Calculated properties

Formula, System, Functional, Remark, Result
transition state of the gas-phase reaction Hf(MeCp)2(CH3)2 + Si(NH2)4 → Hf(NHSi(NH2)3)(MeCp)2(CH3) + CH4, singlet path; second reactant: a molecular model of an amino group; surface modeled: silicon nitride, ωB97X-D3(BJ), -, unsigned imaginary frequency νi 1370 cm-1; length of the additional Hf-H bond between the two reactants 2.15 Å; order of the additional hafnium-hydrogen bond between the two reacting species from Mayer analysis 0.21; total Hirshfeld charge of the reactant 1 fragment 0.04 e
transition state of the gas-phase oxidative addition MoCp2 + SiH2Cl2 → Mo(SiH2Cl)Cp2Cl, via the spin-singlet route, ωB97X-D3(BJ), spin-contaminated, unsigned imaginary frequency νi 145 cm-1; total Hirshfeld charge of the reactant 1 fragment 0.00 e; magnitude of the net spin population on the first reactant's atoms 0.06
transition state for the gas-phase protolysis reaction ZrCl4 + CH3OH → Zr(CH3O)Cl3 + HCl, via the spin-singlet route, ωB97X-D3(BJ), -, unsigned imaginary frequency νi 448 cm-1; total Hirshfeld charge of the reactant 1 fragment -0.04 e
the transition state of the gas-phase protolysis MoO2I2 + N2H4 → MoO2(NH2NH)I + HI, "singlet path, step 1 of 2", ωB97X-D3(BJ), -, unsigned imaginary frequency νi 21 cm-1; length of the additional I-H bond between the two reactants 2.31 Å; order of the additional iodine-hydrogen bond between the two reacting species from Mayer analysis 0.28; total Hirshfeld charge of the reactant 1 fragment -0.38 e
the transition state of the gas-phase ligand exchange Ir(acac)(cod) + AlH3 → IrH(cod) + AlH2(acac), "singlet path, step 2 of 2; acac: acetylacetonate, cod: 1,5-cyclooctadiene", ωB97X-D3(BJ), -, unsigned imaginary frequency νi 59 cm-1; length of the additional Ir-Al bond between the two reactants 2.43 Å; order of the additional iridium-aluminum bond between the two reacting species from Mayer analysis 0.58; length of the additional Ir-H bond between the two reactants 1.72 Å; order of the additional iridium-hydrogen bond between the two reacting species from Mayer analysis 0.48; total Hirshfeld charge of the reactant 1 fragment -0.13 e
the transition state of the gas-phase protolysis Ni(CH2CHCH2)Cp + HCOOH → Ni(CH2CHCH2)(HCOO) + CpH, singlet path, ωB97X-D3(BJ), -, unsigned imaginary frequency νi 1467 cm-1; total Hirshfeld charge of the reactant 1 fragment 0.07 e
the transition state of the gas-phase silylation TaF5 + Si2Cl6 → Ta(SiCl3)F4 + SiCl3F, singlet path, ωB97X-D3(BJ), -, unsigned imaginary frequency νi 105 cm-1; length of the additional Ta-Cl bond between the two reactants 2.57 Å; order of the additional tantalum-chlorine bond between the two reacting species from Mayer analysis 0.50; total Hirshfeld charge of the reactant 1 fragment 0.03 e
the transition state of the gas-phase silylation RhCl(PF3)2 + SiH2Cl2 → Rh(SiHCl2)(PF3)2 + HCl, "singlet path, step 2 of 2", ωB97X-D3(BJ), -, unsigned imaginary frequency νi 643 cm-1; length of the additional Rh-H bond between the two reactants 1.62 Å; order of the additional rhodium-hydrogen bond between the two reacting species from Mayer analysis 0.56; total Hirshfeld charge of the reactant 1 fragment 0.13 e
TS for the homogeneous vapor-phase exchange of ligands that converts BBr3 and Si2H6 into BHBr2 and SiH3SiH2Br, via the spin-singlet route, ωB97X-D3(BJ), -, unsigned imaginary frequency νi 187 cm-1; length of the additional B-Si bond between the two reactants 2.53 Å; order of the additional boron-silicon bond between the two reacting species from Mayer analysis 0.17; total Hirshfeld charge of the reactant 1 fragment -0.14 e
transition state of the gas-phase ligand exchange WH2Cp2 + AlCl3 → WH2CpCl + AlCpCl2, "singlet PES, step 1/2", ωB97X-D3(BJ), -, unsigned imaginary frequency νi 190 cm-1; total Hirshfeld charge of the reactant 1 fragment 0.38 e
saddle point for gas-phase formation of SiHCl2SiHF2 from SiH2Cl2 and SiF2 by insertion, via the spin-singlet route, ωB97X-D3(BJ), -, unsigned imaginary frequency νi 418 cm-1; total Hirshfeld charge of the reactant 1 fragment -0.03 e
transition state of the gas-phase oxidative addition Pt(acac)2 + H2O → PtH(acac)2(OH), singlet path; acac: acetylacetonate, ωB97X-D3(BJ), -, unsigned imaginary frequency νi 1254 cm-1; total Hirshfeld charge of the reactant 1 fragment 0.07 e
TS for the homogeneous vapor-phase exchange of ligands that converts SiCl4 and Zn(C2H5)2 into SiCl3CH2CH3 and Zn(C2H5)Cl, via the spin-singlet route, ωB97X-D3(BJ), -, unsigned imaginary frequency νi 203 cm-1; length of the additional Cl-Zn bond between the two reactants 2.68 Å; order of the additional chlorine-zinc bond between the two reacting species from Mayer analysis 0.21; length of the additional Si-Zn bond between the two reactants 2.74 Å; order of the additional silicon-zinc bond between the two reacting species from Mayer analysis 0.13; total Hirshfeld charge of the reactant 1 fragment -0.08 e
the transition state of the gas-phase ligand exchange MoF6 + SiH(CH3)3 → MoHF5 + SiF(CH3)3, singlet path, ωB97X-D3(BJ), -, unsigned imaginary frequency νi 208 cm-1; length of the additional Mo-Si bond between the two reactants 3.07 Å; order of the additional molybdenum-silicon bond between the two reacting species from Mayer analysis 0.22; total Hirshfeld charge of the reactant 1 fragment -0.20 e
transition state of the gas-phase protolysis Pt(CH3)3Cp + HCOOH → Pt(HCOO)(CH3)2Cp + CH4, via the spin-singlet route, ωB97X-D3(BJ), -, unsigned imaginary frequency νi 1348 cm-1; total Hirshfeld charge of the reactant 1 fragment 0.13 e
[Al(CH3)3···SiH3OH]‡ transition state on the gas-phase pathway to Al(OSiH3)(CH3)2 + CH4, "singlet path; second reactant: a molecular model of a lone silanol, in its smallest model; surface modeled: silica", ωB97X-D3(BJ), -, unsigned imaginary frequency νi 1102 cm-1; length of the additional Al-H bond between the two reactants 1.82 Å; order of the additional aluminum-hydrogen bond between the two reacting species from Mayer analysis 0.13; total Hirshfeld charge of the reactant 1 fragment -0.02 e
transition state of the gas-phase oxygen transfer MoOF4 + CO → MoF4 + CO2, via the spin-singlet route, ωB97X-D3(BJ), spin-contaminated, unsigned imaginary frequency νi 772 cm-1; length of the additional Mo-C bond between the two reactants 2.99 Å; order of the additional molybdenum-carbon bond between the two reacting species from Mayer analysis 0.15; total Hirshfeld charge of the reactant 1 fragment -0.10 e; magnitude of the net spin population on the first reactant's atoms 0.50
transition state (TS) of WF6(g) + cyclo[OSiH2OSiH2OSiH2OSiH2](g) → W(OSiH2OSiH2OSiH2OSiH2F)F5(g), singlet path; second reactant: a molecular model of a siloxane ring of four Si; surface modeled: silica, ωB97X-D3(BJ), -, unsigned imaginary frequency νi 129 cm-1; total Hirshfeld charge of the reactant 1 fragment 0.02 e
TS for the homogeneous vapor-phase exchange of ligands that converts RhCl3 and BH3 into RhHCl2 and BH2Cl, "singlet PES, step 1/2", ωB97X-D3(BJ), -, unsigned imaginary frequency νi 66 cm-1; length of the additional Rh-B bond between the two reactants 2.03 Å; order of the additional rhodium-boron bond between the two reacting species from Mayer analysis 0.50; length of the additional Rh-H bond between the two reactants 1.87 Å; order of the additional rhodium-hydrogen bond between the two reacting species from Mayer analysis 0.24; total Hirshfeld charge of the reactant 1 fragment 0.02 e
TS for the abstraction SiHCl3 + CH3 → SiCl3 + CH4 in the gas phase, reaction path with spin multiplicity 2, ωB97X-D3(BJ), -, unsigned imaginary frequency νi 962 cm-1; total Hirshfeld charge of the reactant 1 fragment -0.04 e; summed atomic spin populations Σρ_spin of the reactant 1 fragment 0.33
transition state of the gas-phase ligand exchange Cu(iPr-amd) + SiH3N(CH3)2 → Cu(N(CH3)2) + SiH3N(C(CH3)(NCH(CH3)2))(CH(CH3)2), "singlet path, step 1 of 2; iPr-amd: N,N'-diisopropylacetamidinate", ωB97X-D3(BJ), -, unsigned imaginary frequency νi 194 cm-1; length of the additional Cu-Si bond between the two reactants 2.48 Å; order of the additional copper-silicon bond between the two reacting species from Mayer analysis 0.14; total Hirshfeld charge of the reactant 1 fragment 0.12 e
transition state of the gas-phase silylation Pt(CH3)2(cod) + Si2H6 → Pt(SiH3)(CH3)(cod) + SiH3CH3, "singlet path, step 2 of 2; cod: 1,5-cyclooctadiene", ωB97X-D3(BJ), -, unsigned imaginary frequency νi 227 cm-1; length of the additional Pt-Si bond between the two reactants 2.38 Å; order of the additional platinum-silicon bond between the two reacting species from Mayer analysis 0.67; length of the additional C-Si bond between the two reactants 2.71 Å; order of the additional carbon-silicon bond between the two reacting species from Mayer analysis 0.18; total Hirshfeld charge of the reactant 1 fragment 0.24 e
[HfCl4···HOSiH2OSiH2OH]‡ transition state on the gas-phase pathway to Hf(OSiH2OSiH2OH)Cl3 + HCl, singlet path; path: direct proton transfer from the second OH; second reactant: a molecular model of a pair of neighbouring silanols; surface modeled: silica, ωB97X-D3(BJ), -, unsigned imaginary frequency νi 384 cm-1; length of the additional Hf-O bond between the two reactants 2.06 Å; order of the additional hafnium-oxygen bond between the two reacting species from Mayer analysis 0.71; total Hirshfeld charge of the reactant 1 fragment -0.09 e
saddle point for gas-phase formation of Rh(SiH3)(CO)4 from RhH(CO)4 and SiH2 by insertion, "singlet PES, step 2/2", ωB97X-D3(BJ), -, unsigned imaginary frequency νi 106 cm-1; total Hirshfeld charge of the reactant 1 fragment 0.22 e
transition state for the gas-phase protolysis reaction Al(CH3)3 + HCOOH → Al(HCOO)(CH3)2 + CH4, via the spin-singlet route, ωB97X-D3(BJ), -, unsigned imaginary frequency νi 886 cm-1; total Hirshfeld charge of the reactant 1 fragment -0.06 e
transition state of the gas-phase reaction Si(CH3)2(N(CH3)2)2 + Si(OH)2(OSiH3)2 → Si(CH3)2(N(CH3)2)(OSi(OH)(OSiH3)2) + HN(CH3)2, singlet path; second reactant: a molecular model of a geminal silanol; surface modeled: silica, ωB97X-D3(BJ), -, unsigned imaginary frequency νi 90 cm-1; total Hirshfeld charge of the reactant 1 fragment 0.38 e
transition state of the gas-phase abstraction Ru(cymene)(tmm) + H → Ru(cyclo[C(CH(CH2)(CH3))CHCHC(CH3)CHCH])(tmm) + H2, "doublet path; cymene: p-cymene, tmm: trimethylenemethane", ωB97X-D3(BJ), -, unsigned imaginary frequency νi 1368 cm-1; total Hirshfeld charge of the reactant 1 fragment 0.04 e; summed atomic spin populations Σρ_spin of the reactant 1 fragment 0.62
transition state for the gas-phase protolysis reaction SiH2Cl2 + CH3CH(CH3)OH → SiHCl2OCH(CH3)2 + H2, via the spin-singlet route, ωB97X-D3(BJ), -, unsigned imaginary frequency νi 1346 cm-1; length of the additional Si-H bond between the two reactants 1.89 Å; order of the additional silicon-hydrogen bond between the two reacting species from Mayer analysis 0.18; total Hirshfeld charge of the reactant 1 fragment -0.18 e
transition state of the gas-phase ligand exchange Mo(CH2CHCH2)Cp(CO)2 + Zn(C2H5)2 → Mo(C2H5)Cp(CO)2 + Zn(CH2CHCH2)(C2H5), "singlet PES, step 1/2", ωB97X-D3(BJ), -, unsigned imaginary frequency νi 104 cm-1; total Hirshfeld charge of the reactant 1 fragment 0.11 e
the transition state of the gas-phase ligand exchange MoF5 + SiH2Cl2 → MoClF4 + SiH2ClF, doublet path, ωB97X-D3(BJ), -, unsigned imaginary frequency νi 177 cm-1; total Hirshfeld charge of the reactant 1 fragment 0.00 e; summed atomic spin populations Σρ_spin of the reactant 1 fragment 0.96
TS for the abstraction TaI5 + CH3 → TaI4 + CH3I in the gas phase, reaction path with spin multiplicity 2, ωB97X-D3(BJ), -, unsigned imaginary frequency νi 266 cm-1; total Hirshfeld charge of the reactant 1 fragment -0.01 e; summed atomic spin populations Σρ_spin of the reactant 1 fragment 0.26
gas-phase addition TS for MoO2F2 + H2 → MoH(O)(OH)F2, via the spin-singlet route, ωB97X-D3(BJ), -, unsigned imaginary frequency νi 1666 cm-1; length of the additional Mo-H bond between the two reactants 1.87 Å; order of the additional molybdenum-hydrogen bond between the two reacting species from Mayer analysis 0.25; total Hirshfeld charge of the reactant 1 fragment -0.06 e